{"compound": "Co2Pd2Te", "space_group": "Fdd2", "method": "DFT-PBEsol", "largest atomic moment [μB]": 1.53, "magnetisation [T]": 0.53, "size of the spin polarisation at Fermi level [%]": 71, "lead of parallel spins over the best other order [meV per magnetic atom]": 30}
{"compound": "cobalt boride Co3B2", "space_group": "P2_1/c, monoclinic", "method": "DFT-r2SCAN", "remark": "the magnetic order is undecided", "largest atomic moment [μB]": 2.08, "magnetisation [T]": 0.55, "size of the spin polarisation at Fermi level [%]": 44, "lead of parallel spins over the best other order [meV per magnetic atom]": 0.0}
{"compound": "cobalt rhodium oxide CoRh3O6", "space_group": "C2/m, monoclinic", "method": "r2SCAN+U", "largest atomic moment [μB]": 2.60, "magnetisation [T]": 0.40, "size of the spin polarisation at Fermi level [%]": 78, "lead of parallel spins over the best other order [meV per magnetic atom]": 14}
{"compound": "La2HfO4", "space_group": "Pmm2", "method": "DFT-r2SCAN", "largest atomic moment [μB]": 0.09, "magnetisation [T]": 0.05, "size of the spin polarisation at Fermi level [%]": 93}
{"compound": "In2RuO5", "space_group": "P-3c1", "method": "DFT-r2SCAN", "remark": "the magnetic order is undecided", "largest atomic moment [μB]": 1.17, "magnetisation [T]": 0.25, "size of the spin polarisation at Fermi level [%]": 100, "lead of parallel spins over the best other order [meV per magnetic atom]": 0.0}
{"compound": "iron arsenide Fe3As", "space_group": "P6_3/mmc, hexagonal", "method": "DFT-PBEsol", "largest atomic moment [μB]": 2.00, "magnetisation [T]": 1.51, "size of the spin polarisation at Fermi level [%]": 25, "lead of parallel spins over the best other order [meV per magnetic atom]": 15}
{"compound": "copper mercury tin oxide Cu2Hg2SnO5", "space_group": "P1, triclinic", "method": "r2SCAN+rVV10", "largest atomic moment [μB]": 0.59, "magnetisation [T]": 0.00, "size of the spin polarisation at Fermi level [%]": 0.00, "lead of parallel spins over the best other order [meV per magnetic atom]": -66}
{"compound": "gallium chromium vanadium oxide GaCrVO4", "space_group": "Imma, orthorhombic", "method": "r2SCAN+U", "largest atomic moment [μB]": 2.40, "magnetisation [T]": 0.00, "lead of parallel spins over the best other order [meV per magnetic atom]": -163}
{"compound": "MnSc2HfSe6", "space_group": "R3", "method": "r2SCAN+rVV10", "largest atomic moment [μB]": 4.35, "magnetisation [T]": 0.00, "lead of parallel spins over the best other order [meV per magnetic atom]": -5}
{"compound": "Mn3SiB", "space_group": "P-6m2", "method": "DFT-r2SCAN", "largest atomic moment [μB]": 2.74, "magnetisation [T]": 0.00, "size of the spin polarisation at Fermi level [%]": 0.00, "lead of parallel spins over the best other order [meV per magnetic atom]": -170}
{"compound": "intermetallic ScTi3Co3Pd9", "space_group": "P-3m1, trigonal", "method": "DFT-r2SCAN", "remark": "the magnetic order is undecided", "largest atomic moment [μB]": 1.67, "magnetisation [T]": 0.18, "size of the spin polarisation at Fermi level [%]": 48, "lead of parallel spins over the best other order [meV per magnetic atom]": 0.0}
{"compound": "niobium vanadium sulfide Nb2VS4", "space_group": "Pnnm, orthorhombic", "method": "DFT-r2SCAN", "largest atomic moment [μB]": 2.11, "magnetisation [T]": 0.00, "size of the spin polarisation at Fermi level [%]": 0.00, "lead of parallel spins over the best other order [meV per magnetic atom]": -134}